## Zr(CH3)2Cp adsorbed on Si-terminated ZrSi2(021) (axes c < a < b)
optB88-vdW//rev-vdW-DF2 results
remark: the same calculation in rev-vdW-DF2 missed its lab check
ΔEf (vs. Zr(s), CH4(g), H2(g)): 4.22 eV

## the gas-phase dissociative ionization e⁻ + RhI4 → RhI3⁺ (rearranged) + I + 2 e⁻
CCSD(T)//ωB97X-D3(BJ) results
remark: not checked against measurements; a ground state's spin is unsure
0 K thermochemical limit for the reaction: 10.13 eV

## monoclinic hafnium dioxide in P21/c, P_Hf defect, charge state +1, C1 symmetry
HSE06 at r2SCAN's lattice results
interatomic distance d_P–O from the defect P, averaged over 4 adjacent O atoms: 1.558 angstrom

## reaction AlCpI2* → AlCpI* + I* on Al-terminated γ-TiAl(110)
optB88-vdW//rev-vdW-DF2 results
remark: the same calculation in rev-vdW-DF2 missed its lab check; the barrier may be too low, as DFT didn't follow the whole path
activation energy from the adsorbed reactant: 0.62 eV
transition-state energy referenced to the vapor-phase reactant: -1.32 eV

## 2H-WS2 (P63/mmc) with Nb on 4.17% of the W sites (7.7×10²⁰ cm⁻³), bulk layered crystal, periodic array of neutral dopants, at the undoped r2SCAN+rVV10 lattice, no spin-orbit coupling
TASK on r2SCAN+rVV10 geometries results
remark: not checked against measurements
hole–dopant scattering potential (rms matrix element × cell volume) for states 0.66 Å⁻¹ apart and 0.67 eV from the band edge: 89 eV Å³

## non-crystalline In-Zn oxide of metal composition In:Zn = 1:1, Zn atom (bonded to 4 O; 3.67 Å from the defect) at an O vacancy holding one H (charge +1; as H on metal; the missing O was bonded to 4 In; nearest metals In at 2.1 Å, In at 2.2 Å, In at 2.2 Å, In at 2.4 Å and Zn at 3.5 Å)
LAK on r2SCAN geometries results
remark: such values missed their lab check; a learned potential made the glass
nuclear quadrupole coupling constant C_Q of ⁶⁷Zn: 22.6 MHz

## ZB gallium(III) arsenide, nearest-neighbor V_Ga–N_As pair, charge -1, spin 1, about Cs symmetry, nucleus: Ga with 4 As at 2.46 to 2.49 Å, 4.5 Å from the atom with the most spin, mean of 2 alike
PBEsol on HSE06 geometries results
remark: the isotropic part lacks core polarization
A_iso(⁶⁹Ga): 15.0 MHz
anisotropic part (A∥ − a_iso)/2 of the ⁶⁹Ga hyperfine interaction: 3.94 MHz

## cubic titanium mononitride in Fm-3m, Mn_i diffusion
optB86b-vdW on r2SCAN geometries results
remark: not checked against measurements
3D migration barrier: 0.70 eV
transition-state solution energy of Mn, highest saddle, vs. elemental bulk Mn: 7.30 eV

## TaN in P-6m2, dissolved Ni, rich limits set by the pure elements or spontaneous vacancies, ignoring other compounds
optB86b-vdW on r2SCAN geometries results
remark: not checked against measurements
Ta-rich equilibrium activation enthalpy of interstitial diffusion, with its most stable site as the zero of energy: 7.10 eV
N-rich equilibrium activation enthalpy of interstitial diffusion, with its most stable site as the zero of energy: 9.77 eV

## H-covered Si(100)-p(2×1) with all dimers doubly occupied (one H per dimer Si), Si atom (in C8H11O2Si; bonded to 2 O and C, and to Si of the surface) of the adsorbed product of the step Si-H* + SiPh(OMe)3 → Si-SiPh(OMe)2* + MeOH, at a coverage of 0.85/nm²
r2SCAN+rVV10 results
remark: the product may have lower forms
Si–O bond length: 1.64 angstrom
Si–C bond length: 1.86 angstrom
adsorbate–surface Si–Si bond length: 2.35 angstrom
height relative to the topmost heavy atom of the surface before adsorption: 2.2 angstrom

## initially bare rutile TiO2(110), after replacing 7.8 O per nm² by 2 F each, 1.15 nm² cell
HSE06//r2SCAN+rVV10 results
remark: a rebuilt layer, which a real surface needn't reach; sensitive to the slab's thickness
highest occupied energy level in the top half of the slab with respect to vacuum: -9.92 eV
local LUMO energy in the slab's upper half (vacuum level as zero): -6.14 eV

## amorphous AlN network, reaction Al-N + HCl → Al-Cl + H-N of one molecule with one Al-N bond, at one representative 1.92 Å Al–N bond, attacked Al coordinated by 4 N, leaving N by 4 Al at 102°, 106° and 124° to that bond
r2SCAN+rVV10 results
remark: this method missed its lab check on reaction energies; a learned potential made the glass; other bonds change too; the search is unsure in glasses with a metal; the molecule falls apart with no barrier
Gibbs free energy of reaction at 25 °C with each gas at 1 bar: 2.96 eV
Gibbs free energy of reaction at 400 °C with each gas at 1 bar: 3.61 eV
Gibbs free energy of reaction at 900 °C with each gas at 1 bar: 4.46 eV

## Si substituting for Al at the 180° domain wall on (10-10) in wurtzite AlN, zigzag IDB* kept flat while moving past a defect of charge +1, one per 93 Å² of wall, crystal biaxially strained by +2% in the basal plane
r2SCAN+rVV10 results
remark: not checked against measurements; uncorrected for its images' field, which can attract the wall
activation energy for the domain wall to step through the defect (easier direction): 3.021 eV
barrier to the wall stepping through the defect in the less favorable direction: 3.165 eV
overall energy barrier for the domain wall to pass the defect, easier direction: 3.087 eV
largest overall uphill energy for the domain wall to get past the defect, harder of the two directions: 3.165 eV

## non-crystalline In-Ga oxide of metal composition In:Ga = 1:5, O atom (bonded to 3 Ga; 2.95 Å from the defect) at interstitial H (charge -1; as H on metal; nearest metals Ga at 1.5 Å, Ga at 2.5 Å, In at 2.5 Å, Ga at 3.0 Å and Ga at 3.2 Å)
r²SCAN results
remark: such values missed their lab check; a learned potential made the glass; usually not the lowest form at this charge; includes a lasting rearrangement of the glass
¹⁷O quadrupole coupling C_Q (eQV_zz/h): 5.50 MHz
EFG tensor asymmetry: 0.16

## decomposition of adsorbed SiF2CH3 to adsorbed CH3 and adsorbed SiF2 on Co/Si-terminated CoSi(100)
harmonic transition-state theory on rev-vdW-DF2 results
remark: this method missed its lab check on barriers
200 °C forward rate constant, log10(k/s⁻¹): 4.7
300 °C forward rate constant, log10(k/s⁻¹): 6.0
400 °C forward rate constant, log10(k/s⁻¹): 7.0
log₁₀(k_−1/s⁻¹), reverse step, per site with θ = 1 for each reacting adsorbate, T = 300 °C: 8.4

## the reaction Al(CH2CHCH2)(C2H5)* → Al(C2H5)* + CH2CHCH2* on Al/Ni-terminated NiAl(110)
RPBE//rev-vdW-DF2 results
remark: this method puts whole depositions too far uphill
ΔEr (each adsorbed species calculated separately): 0.06 eV

## polar Pca2₁ ZrO2 containing Lu on 18.8% of cation sites together with compensating O-site vacancies on 4.69% of O sites, zero stress, single Zr26Lu6O61 SQS, single domain, axis 1 ∥ long axis, axis 3 ∥ P (fluorite reference)
HSE results
remark: not checked against measurements; the polar phase is strongly distorted; functionals disagree widely
e33: 0.38 C/m²

## the aqueous equilibrium [Zn(H2O)6]²⁺ + C3H5O3⁻ ⇌ [Zn(C3H5O3)(H2O)5]⁺ + H2O, ligand, in any protonation state: L-lactate
r2SCAN-D4/SMD//B3LYP-D4 with 12 explicit outer waters results
remark: the same calculation in ωB97M-V/SMD missed its lab check; the method's mean absolute error on like measurements is 1.9 log units
decadic logarithm of the complexation constant at 25 °C: 4.3

## Se-site Au in free-standing InSe single layer
rev-vdW-DF2 results
favored charge state with the Fermi energy at the gap centre: 1 e

## gas-phase ion-pair formation e⁻ + AsH2(NHtBu) → AsH2⁻ + NHtBu⁺ (rearranged) + e⁻
PBE0-D3(BJ)//ωB97X-D3(BJ) results
remark: not checked against measurements
0 K thermochemical limit for the reaction: 6.21 eV

## NH on an amorphous Al2O3 film surface with [OH] = 7.2 nm⁻², molecular adsorbate, areal density 0.90 nm⁻²
RPBE-D3//r2SCAN+rVV10 results
remark: not checked against measurements; one small patch, and a learned potential made the glass; the surface is metastable, as it has a lower form; at best metastable, as a reacted form is lower in r2SCAN+rVV10; a bond of the surface opens
adsorption energy E_ads (negative = exothermic): -1.42 eV

## amorphous form of InGaZnO4, Ga atom (bonded to 4 O; 3.63 Å from the defect) at an O vacancy holding one H (charge -1; as H on metal; the missing O was bonded to 1 In and 2 Ga; nearest metals Ga at 1.5 Å, Zn at 1.6 Å, Zn at 2.3 Å, Ga at 2.5 Å and Ga at 3.0 Å)
HSE06 on r2SCAN geometries results
remark: such values missed their lab check; a learned potential made the glass; metals trap two of the electrons, and in HSE06 such forms are almost never as stable as charge +1
⁷¹Ga NMR quadrupolar coupling parameter C_Q: 16.9 MHz

## reaction Rh(EtCp)(chd)* → Rh(cyclo[C(CHCH3)CHCHCHCH])(chd)* + H* on Rh(111) precovered with 10.2 H per nm², 1.57 nm² cell, chd: 1,3-cyclohexadiene
harmonic transition-state theory on optB88-vdW//rev-vdW-DF2 results
remark: the same calculation in rev-vdW-DF2 missed its lab check on clean surfaces' barriers; may be too fast, as any rise to the separated fragments isn't counted
200 °C forward rate constant, log10(k/s⁻¹): 8.8
300 °C forward rate constant, log10(k/s⁻¹): 9.5
400 °C forward rate constant, log10(k/s⁻¹): 10.0

## scission of surface-bound CHC into surface-bound CH and a carbon adatom on the Al termination of Al3Ta(110)
rev-vdW-DF2 results
remark: not checked against measurements
ΔEr (each adsorbed species calculated separately): 0.74 eV